Calculated properties

formula	case	theory	remark	result
amorphous SiOC (9 at.% C, no H, modeled as Si₄₂C₁₀O₆₄)	reaction Si-O + HBr → Si-Br + H-O of one molecule with one Si-O bond, single site chosen for a low-energy transition state: bond length 1.68 Å, Si under attack with 3 O and 1 C neighbors, departing O with 2 Si neighbors and a bond angle of 125°	r2SCAN+rVV10	this method missed its lab check on reaction energies; the glass is a bond-switching model	energy of reaction from the separated gas molecule and glass, negative when energetically favored -0.94 eV
silicon (Si)	(Zn_Si + Coᵢ) complex, spin state with total moment 1 μB for defect charge 0 and 2 μB for defect charge -1	HISS	the spin is unsure; this method missed its lab check	charge-state transition level (-/0) referenced to the VBM 0.52 eV; charge-state transition level (-/0) under the CBM 0.90 eV
initially bare Ag(111), after adsorbing 13.9 N per nm²	reaction N(g) → N(surface), 0.86 nm² cell	rev-vdW-DF2//r2SCAN+rVV10	r2SCAN+rVV10 missed its lab check; a rebuilt layer, which a real surface needn't reach; the slab may be too thin	coverage-averaged reaction energy, 0 → this coverage -2.51 eV
thermal ALD of Ti5Si3 on Si/Ti-terminated Ti5Si3(0001) from TiCpCl3, then SiCl4, then H2	doses: 10 Pa for 2 s then 100 Pa for 10 s then 100 Pa for 10 s, with 5 s purges	a mean-field microkinetic model on r2SCAN+rVV10//rev-vdW-DF2 (worse than guessing on published processes)	this model missed its lab check; the model has no sink for the precursor's carbon, so any that stays limits growth; some by-products' volatility is assumed; etching, with solid TiC favoured; that may be false, as this functional puts deposition too far uphill	net Si growth per cycle at 300 °C -0.14 atoms/nm²; net Ti growth per cycle at 300 °C -0.24 atoms/nm²
cleavage of adsorbed SiHCl₃ to adsorbed SiCl₃ plus adsorbed H on Ni-terminated δ-Ni₂Si(100) (b < a < c) precovered to 22.9 Ni per nm²	1.05 nm² surface supercell	r2SCAN+rVV10//rev-vdW-DF2	the same calculation in rev-vdW-DF2 missed its lab check on clean surfaces' barriers; may include the slab's own magnetism; the saddle is mainly another motion than the bond's breaking; it binds differently on the clean surface	transition-state energy relative to that on the clean surface, both referenced to the gas phase 0.67 eV
gallium arsenide (GaAs)	Re_Ga, lowest-energy configuration for each charge state	DFT-r2SCAN	-	charge-state transition level (0/+) referenced to the VBM 0.14 eV; pressure derivative of the (+1/0) level position above the valence-band maximum -16 meV/GPa; pressure coefficient of EC − ε(+1/0) 126 meV/GPa
Ar at the Σ19 (116)[1-10] symmetric tilt grain boundary in bcc Mo	1 solute atom per 0.61 nm²	DFT-r2SCAN	only its sign was checked against measurements	Δ(2γ_int) per solute atom in the Rice-Wang model, solute in the as-cleaved position (negative = embrittling) -4.32 eV; change in work of separation per area, solute retained at the site exposed by cleavage -1.13 J/m^2
4H-SiC (P63mc) with N on 0.781% of the Si sites (3.8×10²⁰ cm⁻³)	periodic array of neutral dopants, site beside 4 C (quasi-cubic), at the undoped r2SCAN lattice, site symmetry m, no spin-orbit coupling	TASK on r2SCAN geometries	not checked against measurements; another form is close in energy, and other methods may prefer it; other states lie between the host-like edges	calculated bandgap shift upon doping, measured between the host-like band edges 0.006 eV